PBEsol predicts that Sr-site-substituted SrTiO3 in the perovskite structure (1 Ba per 4 f.u.) ((111) film at -2% biaxial strain, space group Pm, pseudocubic axes a ≤ b ≤ c, single domain at 0 K and fixed strain) (remark: the same calculation in r2SCAN+rVV10 missed its lab check; functionals disagree on how polar it is; for one orientation of the dopants; seems to include a switch that may be irreversible; the cell is polar, so this may be a frozen ferroelectric's response; r2SCAN+rVV10 missed a lab check of how strain shifts anatase's soft mode; omits the quantum motion that keeps real SrTiO3 non-polar) has a change in out-of-plane polarization from 0 to 1 MV/cm, for the softer sign of the field of 46.61 μC/cm2 and an energy stored per unit volume at a through-thickness field of 1 MV/cm of the softer polarity of 5.00 J/cm³.
CCSD(T)//ωB97X-D3(BJ) gives the gas-phase ion-pair formation e⁻ + TiCl3(OH) → TiCl2(OH)⁺ + Cl⁻ + e⁻ (remark: not checked against measurements; some of this molecule's thresholds have a large triples correction) a reaction threshold energy from thermochemistry at 0 K of 8.91 eV.
harmonic transition-state theory on rev-vdW-DF2 predicts that the reaction Al(C2H5)3Cl* → Al(C2H5)2Cl* + C2H5* on Al/Co-terminated CoAl(110) (remark: this method missed its lab check on barriers; close to its periodic image, so may depend on the cell's size; the barrier may be too low, as DFT didn't follow the whole path) has a decadic logarithm of the forward rate coefficient in s⁻¹ at 200 °C of 12.4, a decadic logarithm of the forward rate coefficient in s⁻¹ at 300 °C of 12.5, a decadic logarithm of the forward rate coefficient in s⁻¹ at 400 °C of 12.6 and a log10 of the site-normalized backward rate constant in s⁻¹ at unit coverages, 300 °C of 4.3.
r²SCAN+rVV10 predicts that (dimethylamino)trimethylsilane adsorbed on amorphous SiO2 with 4.1 F per nm² (1.45 nm² cell) (remark: one patch of a glass that a learned potential made; the slab has a lower form) has a minimum interatomic distance between H of the adsorbed molecule and O of the substrate surface of 2.51 Å and an adsorbate net charge from Bader analysis of 0.04 e.
r²SCAN+rVV10 on rev-vdW-DF2 geometries gives an ordered monolayer of the alkene C14H12 (Si-H* + R-CH=CH2 → Si-CH2CH2R*, R = biphenyl-4-yl) on Si(111):H (1 H per topmost Si) (coverage 3.13 molecules nm⁻², 2 per surface cell) (remark: not checked against measurements) an energy of reaction per attached molecule starting from the unfunctionalised substrate and the gas (negative if downhill) of -1.96 eV.
PBE0-D3(BJ)//ωB97X-D3(BJ) predicts that the gas-phase dissociative electron attachment e⁻ + AlH2(NEt2) → AlH(NEt2)⁻ + H (remark: not checked against measurements) has a reaction threshold energy from thermochemistry at 0 K of 2.43 eV.
r2SCAN gives S on the O site next to the O vacancy (SO–VO) in alpha-aluminum oxide (R-3c) (at the global minimum of its migration energy profile) (remark: a rival form or path lies close; not checked against measurements) a trace of the relaxation volume tensor for q = +2, E_F at the VBM of 16.3 Å^3 and a V_rel (q = +2, E_F = CBM) of 32.2 Å^3.
r2SCAN predicts that F on O's site next to a vacancy of O in monoclinic HfO2 (P21/c) (in its lowest form at each charge) (remark: the pair may not be bound; not checked against measurements) has a trace of the relaxation volume tensor for q = +3, E_F at the VBM of 0.1 Å^3, a V_rel (q = +3, E_F = CBM) of 2.7 Å^3, a strain derivative of the defect formation energy, dE_f/dε, for biaxial tension in the (001) plane, q = +3, E_F at the VBM of 21 meV/% and a strain sensitivity of the charged-state formation energy at the VBM, q = +3, uniaxial tensile stress along [100], signed per unit tensile strain of 84 meV/%.
HSE06 on r²SCAN geometries gives an O atom (bonded to 2 In and 2 Zn; to 1 In and 2 Zn without the defect; 3.41 Å from the defect) at an O vacancy (charge +2; the missing O was bonded to 3 In; nearest metals In at 2.3 Å, In at 2.5 Å, In at 2.7 Å, Ga at 3.2 Å and Ga at 3.6 Å) in InGaZnO4 (amorphous, low density, 4.75 g/cm³) (remark: such values missed their lab check; a learned potential made the glass) a ¹⁷O NMR quadrupolar coupling parameter C_Q of -3.46 MHz.
rev-vdW-DF2//r²SCAN+rVV10 predicts that butanal adsorbed on bare α-MoO3(010) (coverage 0.77 per nm², intact) has an energy of adsorption, negative when adsorption is favorable of -0.38 eV.
r²SCAN+rVV10 predicts that a β-Ga2O3 film (C2/m phase, (100) orientation, free-standing, 6 cation layers) (planes indexed in a 12.2 × 3.0 × 5.8 Å lattice, (2×1) surface mesh, loading of 2 HCl/35 Å² on each face) (remark: not checked against measurements) has an interlayer relaxation between cation layers 1 and 2 relative to the bulk (numbered from the surface, averaged over both faces) of 0.3 %, an interlayer relaxation between cation layers 2 and 3 relative to the bulk (numbered from the surface, averaged over both faces) of 0.4 % and an interlayer relaxation between cation layers 3 and 4 relative to the bulk (numbered from the surface, averaged over both faces) of -0.2 %.
r²SCAN+rVV10 predicts that methanesulfonic acid adsorbed on bare Ru(0001) (1.01 nm² cell) (remark: a lower, reacted state exists) has an adsorption energy for molecular (undissociated) adsorption, negative if favourable of -1.14 eV.
LC-ωPBE-D3(BJ)/SMD//B3LYP-D4 predicts that the wet-etch step in which aqueous HF2⁻ breaks the Si-H bond of SiGe (modeled as the cluster Si(GeH3)2F-H) (with 3 extra explicit water molecules and 1 M etchant, via an associative route) (remark: this method missed its lab check; the change with temperature is unreliable; B3LYP-D4 and ωB97M-V disagree, so the saddle may be misplaced) has a lg(k/s⁻¹) per bond from Eyring theory at 80 °C and c(etchant) = 1 mol/L of 0.1.
PBE0-D3(BJ)//ωB97X-D3(BJ) gives the vapor-phase elimination of atomic Br from CuClBr to give CuCl (remark: not checked against measurements; the double hybrid and the other functionals disagree) a 0 K bond dissociation energy of 2.33 eV.
ωB97M-V//r²SCAN+rVV10 gives Mo(CO)6 adsorbed on a full inhibitor layer of butylamine (bound by BuNH2 → C4H11N*; 1.7 per nm²), less one molecule per cell, on amorphous Si3N4 surface with 4.3 NH2 nm⁻² and 4.3 NH nm⁻² (in-plane cell area 1.16 nm²) (remark: not checked against measurements; one patch of a glass that a learned potential made; the slab has a lower form) an adsorption energy for molecular (undissociated) adsorption, negative if favourable of -0.67 eV.
r²SCAN+rVV10 gives GaN:Y (33.3 cat%), layered hexagonal structure with the layers fixed flat (+1% biaxial strain relative to the wurtzite phase's (0001) plane, one Ga32Y16N48 SQS cell) an effective number of nearest neighbors of Ga of 3.3, an average bond distance of Ga to its bonded neighbors of 1.914 Å, an effective number of nearest neighbors of Y of 4.3, an average bond distance of Y to its bonded neighbors of 2.222 Å, an effective number of nearest neighbors of N of 3.0 and an average bond distance of N to its bonded neighbors of 1.963 Å.
HSE06 on r²SCAN+rVV10 geometries gives the 180° domain boundary on (31-40) in wurtzite ZnS (IDB*-type boundary kinked every 3½ cells, advancing by displacement of its kinks, biaxially strained by +4% in the plane normal to the polar axis) (remark: not checked against measurements) an areal energy density of the domain wall of 107.4 mJ/m² and a Peierls barrier of the domain wall per unit area of 49.6 mJ/m².
B3LYP-D4/C-PCM gives the third transition state in the aqueous cleavage of the Si-O bond of Si-OH at a corner of the cube Si8O12, whose other corners bear H (a cluster model of SiO2) by HF with H3O⁺ (3 further explicit waters, etchant at 1 mol/L, its parts already together, associative path; at this point: Si-O breaks) a Si-O bond distance (bond to the leaving group) of 2.290 Å and an absolute value of the imaginary frequency of 146 cm^-1.
PBEsol ΔSCF on r²SCAN+rVV10 geometries gives a surface Al atom (bonded to 6 Ru and 3 Al, and to Co of the adsorbate; level with the adsorbate-free surface's top heavy atom) beside intact adsorbed CoCp(CO)2 on pristine RuAl(110) (θ = 1.00 nm⁻²) (remark: its lab check passed, but had no case like this; its calibration, in a metal, may not carry over) an Al 2p3/2 BE (vs. E_F, one-point calibration to experiment) of 71.89 eV.
scalar-relativistic r²SCAN gives a neutral Li atom interacting with a neutral Ti atom in vacuum (minimum-energy electronic state among those found) a highest occupied orbital eigenvalue ε_H at 0.7 Å of -4.71 eV, a highest occupied orbital eigenvalue ε_H at 0.8 Å of -4.33 eV, a highest occupied orbital eigenvalue ε_H at 0.9 Å of -4.12 eV, a highest occupied orbital eigenvalue ε_H at 1 Å of -4.02 eV, a highest occupied orbital eigenvalue ε_H at 1.1 Å of -3.65 eV and a highest occupied orbital eigenvalue ε_H at 1.2 Å of -3.80 eV.
RPBE predicts that the (223) symmetrical tilt grain boundary with a Σ17 misorientation about [1-10] in face-centred cubic gold (remark: not checked against measurements; the work of separation may be too high) has a W_sep of 0.92 J m⁻².
r2SCAN gives 7.5 Cl atoms per nm² between two MnP-type PtSi(010) crystals (bottom-up layer sequence, 0° between close-packed rows) (remark: an idealized interface; a lower structure may exist) a net charge per unit area of the Cl from Bader analysis of -5.7 e/nm².
optB88-vdW//rev-vdW-DF2 predicts that the reaction chain-C6* → CCCCC* + C* on Al/Ir-terminated IrAl(110) (chain-C6: a chain of bare carbon atoms) (remark: not checked against measurements) has an energy of reaction with all species adsorbed separately of 0.72 eV.
CCSD(T)//PBE0-D3(BJ) predicts that the gas-phase reaction GeH3(iBu) → GeH2 + isobutane (remark: the same calculation in ωB97M-V missed its lab check) has a Δ‡H at 298 K (one step) of 238.0 kJ mol⁻¹.
LAK on r²SCAN geometries gives an O atom (neighbours Ga at 1.88 Å (which has 4 O), Ga at 1.93 Å (5 O), Zn at 1.97 Å (3 O); 3.16 Å from the defect) at an O vacancy (charge +1; the missing O was bonded to 4 Zn; nearest metals Zn at 1.7 Å, Zn at 1.7 Å, Zn at 2.2 Å, Zn at 3.2 Å and Zn at 3.3 Å) in a-GaZnO (Ga:Zn = 1:2) (remark: not checked against measurements; a learned potential made the glass; the structure isn't a minimum in HSE06; this form is never the stable one in HSE06) an A_iso(¹⁷O) of -43.3 MHz, a smallest-magnitude ¹⁷O A-tensor principal component of -36.3 MHz, a ¹⁷O hyperfine principal value (intermediate in magnitude) of -36.3 MHz and a largest-magnitude principal value of the ¹⁷O hyperfine tensor of -57.3 MHz.
optB88-vdW//rev-vdW-DF2 predicts that SiBr2 adsorbed on the Si-terminated TiSi(210) surface (b < c < a) (remark: the same calculation in rev-vdW-DF2 missed its lab check) has an E_ad (negative = bound) of -2.65 eV and a ΔE_f (vs. HBr(g), SiH4(g), H2(g)) of -2.92 eV.
RPBE ΔSCF on r²SCAN+rVV10 geometries predicts that a surface Ta atom (bonded to 5 N, and to O of the adsorbate; 0.6 Å below the adsorbate-free surface's top heavy atom; one of 2 alike) beside reacted HCOOH (split into CHO2 (on Ta) and H (on N)) on adsorbate-free cubic-phase TaN(100) with structural distortion (θ = 0.65 nm⁻²) (remark: its lab check passed, but had no case like this; the thin slab distorts; the surface is metastable, as it has a lower form; the slab is probably too thin, so it may be 0.4 eV off; other products may be lower) has a tantalum 4f7/2 core-electron binding energy shift (ΔCEBE) from the same level in the substrate of 0.00 eV.
ωB97M-V/SMD//B3LYP-D4 with no outer waters gives [Hg(NH3)5]2+ in water (singlet, trigonal-bipyramidal structure) a Hg IAO atomic charge of 1.41 e, an average net charge per ammonia ligand from IAO population analysis of 0.12 e and an IAO partial charge of the most positively charged hydrogen atom of 0.338 e.
r2SCAN predicts that tetragonal CuZr4P (P4/mcc) (r2SCAN lattice parameters and atomic positions) has an areal ballistic conductance for transport normal to the (001) plane of 0.506 ×10¹⁵ S/m², an areal ballistic conductance for transport normal to the (100) plane of 0.359 ×10¹⁵ S/m², an areal ballistic conductance for transport normal to the (110) plane of 0.370 ×10¹⁵ S/m², an areal ballistic conductance for transport normal to the (101) plane of 0.471 ×10¹⁵ S/m² and an areal ballistic conductance for transport normal to the (111) plane of 0.455 ×10¹⁵ S/m².
optB88-vdW//rev-vdW-DF2 gives SiHN(CH3)2 adsorbed on Si-terminated tetragonal MoSi2(112) (remark: the same calculation in rev-vdW-DF2 missed its lab check; the surface itself rearranges) a formation energy relative to CH4(g), NH3(g), SiH4(g) and H2(g) of 0.42 eV.
r2SCAN gives amorphous Ta4N with one Ta atom replaced by Rh (mean across local environments, one per site) (remark: not checked against measurements; a learned potential made the glass; sites were chosen for an easy hop of the host's atom) an attractive interaction energy with a neighbouring Ta vacancy (negative if repulsive) of -0.05 eV, a ΔE‡ for the hop into a neighboring Ta vacancy of 1.37 eV and a difference in vacancy-mediated diffusion activation energy from Ta self-diffusion, taken as barrier difference less vacancy binding energy of 0.51 eV.
ωB97M-V//ωB97X-D3(BJ) predicts that the VCl2 + O⁺ + 2e⁻ channel in the electron ionization of gas-phase VOCl2 (remark: not checked against measurements) has a reaction threshold energy from thermochemistry at 0 K of 19.25 eV.